{"compound": "CdZnSi2As4", "space_group": "I-4, tetragonal", "method": "HSE06 with spin-orbit coupling", "theoretical Eg [eV]": 1.69}
{"compound": "B2TeO6", "space_group": "P-3, trigonal", "method": "r2SCAN+rVV10", "volumetric mass density [g/cm3]": 4.32, "atomisation energy per atom [eV per atom]": 5.42}
{"compound": "ScCr2Ga", "space_group": "I4/mmm, tetragonal", "method": "r2SCAN+rVV10", "volumetric mass density [g/cm3]": 5.60, "atomisation energy per atom [eV per atom]": 3.89}
{"compound": "tetragonal CsPb2Br5", "method": "HSE06+D3", "net magnetization [μB per atom]": 0.00}
{"compound": "Ni3CdInS2", "space_group": "R-3m, rhombohedral", "system": "compare: mixture", "method": "LDA", "V0 (LDA) [Å³/atom]": 15.08, "energy of formation ΔEf (DFT-LDA) [eV per atom]": -0.466}
{"compound": "RbCaBr3", "space_group": "Pnma, orthorhombic", "system": "temperature: 300", "method": "Boltzmann equation in PET-MAD, on a structure that the potential relaxed and DFT didn't", "ratio of coherences' conductivity κC to total lattice thermal conductivity at 300 K (Boltzmann equation, machine-learned force field) [%]": 30, "four-phonon scattering fraction for heat-carrying phonons at 300 K (BTE, MLIP) [%]": 21, "phonon mean-free-path at a normalised accumulated thermal conductivity of 0.5 at 300 K (Peierls–Boltzmann equation, ML interatomic potential) [nm]": 2.8}
{"compound": "Na2Ti3O7", "space_group": "P2_1/m, monoclinic", "method": "r2SCAN+rVV10", "net magnetization [μB per atom]": 0.00}
{"compound": "Ra3Pd2PtCd3", "space_group": "P-62m, hexagonal", "method": "anisotropic Eliashberg theory in PBEsol", "superconducting transition temperature from anisotropic Eliashberg theory [K]": 0.0}
{"compound": "K3AuTe2", "space_group": "R-3c, rhombohedral", "method": "r2SCAN+rVV10", "mean atomic volume [Å³/atom]": 40.3}
{"compound": "Sr3As11P3", "space_group": "P2_1, monoclinic", "method": "HSE06", "theoretical direct gap Eg^dir [eV]": 1.85}
{"compound": "Th3ScPb3Bi", "space_group": "R3m, rhombohedral", "method": "r2SCAN", "formation energy from the elements [eV per atom]": -0.56}
{"compound": "V4AlGeC2", "space_group": "Pmma, orthorhombic", "method": "r2SCAN", "net magnetization [μB per atom]": 0.00}
{"compound": "Ca2Nb2O7", "space_group": "Cc, monoclinic", "method": "r2SCAN", "ε(0)": 118.1, "experimental value": "Ca2Nb2O7 (P21): static permittivity = 45 (298 K, approximate, at 50 MHz)"}
{"compound": "LiPF6", "space_group": "R-3, rhombohedral", "method": "r2SCAN", "theoretical direct gap Eg^dir [eV]": 9.24}
{"compound": "CsSbO2", "space_group": "Pma2, orthorhombic", "method": "DD-r2SCANH with spin-orbit coupling", "Eg^dir − Eg (DD-r2SCANH) [eV]": 0.06}
{"compound": "LaCu3Ga2", "space_group": "Cmmm", "method": "r2SCAN", "theoretical Eg [eV]": 0.00}
{"compound": "TlAuGe2Br4", "space_group": "I4/mcm, tetragonal", "method": "r2SCAN+rVV10", "net magnetization [μB per atom]": 0.00}
{"compound": "Lu3ThSn2C2", "space_group": "P3m1, trigonal", "method": "PBEsol", "formation energy from the elements [eV per atom]": -0.58}
{"compound": "Ca4AsCl5", "space_group": "P-3m1, trigonal", "system": "gap: HSE06, wavelength: 589, thickness: 500", "method": "an independent-particle absorption spectrum with spin-orbit coupling (r2SCAN, with HSE06's shift)", "theoretical SOC-included offset of the absorption edge above Eg [eV]": 0.00, "refractive index at 589 nm including spin-orbit coupling": 1.97, "double refraction at a wavelength of 589 nm with spin-orbit effects included": 0.015}
{"compound": "NaBI4", "space_group": "Cmcm", "method": "r2SCAN+rVV10", "volumetric mass density [g/cm3]": 4.15, "atomisation energy per atom [eV per atom]": 2.67}
{"compound": "CdSeO4", "space_group": "Pmn21", "method": "r2SCAN", "volumetric mass density [g/cm3]": 5.23, "formation energy ΔEcp relative to the most competing phases [meV atom⁻¹]": 8, "atomisation energy per atom [eV per atom]": 3.48}
{"compound": "ThOsI", "space_group": "P-3m1", "method": "PBEsol", "net magnetization [μB per atom]": 0.00}
{"compound": "HfTiInN", "space_group": "P-3m1", "method": "phonons alone in PBEsol, at 300 K", "electron MFP at 300 K [nm]": 8.6}
{"compound": "AgGe2SbTe4", "space_group": "Cmmm, orthorhombic", "method": "r2SCAN+rVV10", "formation energy from the elements [eV per atom]": -0.06}